Computed values

Eu2HgO4 (No. 12) by r2SCAN meta-GGA => net magnetic moment μ 1.7 μB/atom
Mn3Cl8 (No. 12) by r²SCAN+U+rVV10 => volumetric mass density 3.04 g/cm³, formation energy with respect to competing phases 30 meV atom⁻¹
RbAuF4 (No. 140) by DD-r²SCANH with spin-orbit coupling => DD-r²SCANH Eg(min. direct) − Eg(fundamental) 0.00 eV
BaNi3Sb3 (No. 200) by r2SCAN meta-GGA => net magnetic moment μ 0.0 μB/atom
H2TeO4 (No. 14) by r²SCAN+rVV10 => volumetric mass density 4.81 g/cm³, formation energy with respect to competing phases 14 meV atom⁻¹, cohesive energy Ec 3.69 eV/atom
TlYbS2 (No. 166) by r2SCAN meta-GGA => net magnetic moment μ 0.0 μB/atom
Sc2AlO3N (No. 160) by r2SCAN meta-GGA => V/N 11 Å3/atom
Cs2KNiO3 (No. 11) by r2SCAN meta-GGA => maximum atomic magnetic moment μ_max 1.66 μB, magnetization 0.00 T, ferromagnetic stabilization energy relative to the lowest competing magnetic order -2 meV per magnetic atom
Cs2NaYCl6 (Fm-3m) by r²SCAN+rVV10 => computed energy band gap 5.6 eV
A15 Ta3Au by DFT (PBE) => net magnetic moment μ 0.0 μB/atom
CsCdI3 (No. 12) by HSE06 hybrid DFT => computed energy band gap 4.0 eV
NiReF6 (No. 148) by r²SCAN+U => maximum atomic magnetic moment μ_max 1.74 μB, magnetization 0.12 T, ferromagnetic stabilization energy relative to the lowest competing magnetic order -39 meV per magnetic atom
CsNbMo2Te3 (No. 11) by r²SCAN+rVV10 => ΔEf -0.6 eV/atom
Gd3SnC (No. 221) by r2SCAN meta-GGA => V/N 24 Å3/atom
LaCoO3 (P-1), transition: Curie by r²SCAN+U fit to orders, Monte Carlo => TC from Jij fitted to energies of spin configurations 321 K; vs experiment: LaCoO3 (perovskite, pseudocubic): Curie temperature 85 K (epitaxial film, tensile-strained on SrTiO3/Si(100), SQUID magnetometry)
MoTcF7 (No. 5) by r²SCAN+U => volumetric mass density 4.46 g/cm³, formation energy with respect to competing phases 50 meV atom⁻¹
Hf2TiN4 (No. 227) by r2SCAN meta-GGA => V/N 12 Å3/atom
LiMnGaF6 (No. 102) by r²SCAN+U => volumetric mass density 3.99 g/cm³, formation energy with respect to competing phases 9 meV atom⁻¹
HgCH4 (No. 11), scheme: MBD-FI, parts: molecules by PBE+MBD-FI => PBE+MBD-FI volume per atom 13.44 Å3/atom, E_latt (PBE+MBD-FI) 35.6 kJ mol⁻¹
RbBa2(N3)5 (No. 13) by r2SCAN meta-GGA => computed smallest direct band-gap energy Eg,dir 4.34 eV
EuLu2ZnAl2 (I4/mmm) by DFT (PBE) => ΔEf -0.3 eV/atom
MgTlBi (No. 63) by r²SCAN+rVV10 => computed energy band gap 0.0 eV
VTcCl6 (No. 163) by r²SCAN+U+rVV10 => ΔEf -1.2 eV/atom
U3Os3Sb4 (No. 122) by r²SCAN+rVV10 => maximum atomic magnetic moment μ_max 2.01 μB, magnetization 0.13 T, spin polarization ratio at the Fermi energy (absolute value) 1 %, ferromagnetic stabilization energy relative to the lowest competing magnetic order -51 meV per magnetic atom
Ca3OsH6 (No. 36) by r2SCAN meta-GGA => volumetric mass density 3.73 g/cm³, cohesive energy Ec 3.39 eV/atom
TaNF (No. 12) by PET-OMat, harmonic, on a structure that the potential relaxed and DFT didn't => lowest Γ-point optical phonon frequency from a machine-learned potential (negative if imaginary) 17 cm⁻¹, maximum phonon frequency at Γ from a machine-learned interatomic potential (no NAC) 735 cm⁻¹, minimum phonon frequency over cell-doubling q-points with a machine-learned interatomic potential (negative values denote imaginary frequencies) -26 cm⁻¹, MLIP minimum phonon frequency ω_min (negative if imaginary, otherwise 0) -26 cm⁻¹, highest phonon frequency from a machine-learned interatomic potential 737 cm⁻¹
Mg2CdMoO6 (No. 146) by r2SCAN meta-GGA => V/N 11 Å3/atom
RbKNiP2 (No. 63) by r2SCAN meta-GGA => net magnetic moment μ 0.0 μB/atom
TaB2 (No. 194) by DFT (PBE) => net magnetic moment μ 0.0 μB/atom
kotulskite (PdTe) (P63/mmc) by r²SCAN+rVV10 => net magnetic moment μ 0.0 μB/atom
Ti2AgN (No. 194) by r2SCAN meta-GGA => volumetric mass density 6.68 g/cm³, formation energy with respect to competing phases 76 meV atom⁻¹, cohesive energy Ec 5.27 eV/atom, DOS at the Fermi level 0.30 per eV per atom
KAuI2 (No. 140) by r²SCAN+rVV10 => ΔEf -0.8 eV/atom